First-principles data

With PBE0-D3(BJ)//ωB97X-D3(BJ), we obtain for the gas-phase dissociation RuEt → Ru + C2H5 (remark: not checked against measurements; a species has a lower, rearranged form; an atom's spin-orbit lowering may be too small) a bond dissociation energy at 0 K of 2.05 eV.

Calculations on the splitting of a free CoF(CO) molecule into neutral Co(CO) and F fragments with ωB97M-V//ωB97X-D3(BJ) (remark: not checked against measurements; spin-contaminated) yield a bond dissociation energy at 0 K of 5.53 eV.

With B2GP-PLYP-D3(BJ)//ωB97X-D3(BJ), we obtain for the gas-phase dissociation Si(NH2)(OMe) → Si(OMe) + NH2 (remark: not checked against measurements) a bond dissociation energy at 0 K of 4.39 eV.

Calculations on the splitting of a free RuHCl₂ molecule into neutral RuHCl and Cl fragments with ωB97M-V//ωB97X-D3(BJ) (remark: not checked against measurements; a ground state's spin is unsure) yield a bond dissociation energy at 0 K of 3.81 eV.